Calculated properties

r²SCAN+rVV10 run on C11H8N2 (Fdd2) finished: electron effective mass for density of states calculations = 14 m0, effective density of states in the conduction band at 300 K = 1.3e+21 cm^-3, energy separation to the next conduction band = 0.00 eV, hole effective mass m_h* = 9.3 m0, density-of-states mass m_d* for holes = 10 m0, effective density of states for holes at T = 300 K = 8.2e+20 cm^-3
r2SCAN meta-GGA run on dysprosium gold antimonide Dy₃Au₃Sb₄ (I-43d) finished: electron effective mass for density of states calculations = 0.46 m0, effective density of states in the conduction band at 300 K = 7.9e+18 cm^-3, energy separation to the next conduction band = 0.00 eV, hole effective mass m_h* = 1.1 m0, density-of-states mass m_d* for holes = 5.0 m0, effective density of states for holes at T = 300 K = 2.8e+20 cm^-3
r²SCAN+U run on sodium titanium chloride NaTi₂Cl₆ (C2/m) finished: electron effective mass for density of states calculations = 5.5 m0, effective density of states in the conduction band at 300 K = 3.3e+20 cm^-3, separation between the lowest conduction band and the next one of the same spin = 0.69 eV, separation between E_c↑ and E_c↓ = 1.54 eV, hole effective mass m_h* = 6.1 m0, density-of-states mass m_d* for holes = 10 m0
r2SCAN meta-GGA run on potassium orthosilicate (K₄SiO₄) (P2₁/c) finished: electron effective mass for density of states calculations = 0.50 m0, effective density of states in the conduction band at 300 K = 8.8e+18 cm^-3, energy separation to the next conduction band = 1.32 eV, hole effective mass m_h* = 20 m0, density-of-states mass m_d* for holes = 18 m0, effective density of states for holes at T = 300 K = 2e+21 cm^-3